{"formula": "Ag2CdSiSe3S", "sg": "Cm", "case": "In on Si's site", "xc": "the study of a defect (r²SCAN+rVV10, against HSE06's band edges)", "E_form (mid-gap Fermi level, growth conditions favoring the defect) [eV]": 0.34, "defect formation energy E_f (most stable site, EF at mid-gap, growth conditions favoring the defect) [eV]": 0.34}
{"formula": "monoclinic PdSe₂", "case": "Cdᵢ", "xc": "the study of a defect (r²SCAN, against HSE06's band edges)", "E_form (mid-gap Fermi level, growth conditions favoring the defect) [eV]": 1.59, "formation energy of the interstitial with the Fermi level at midgap, referenced to the pure element [eV]": 0.24}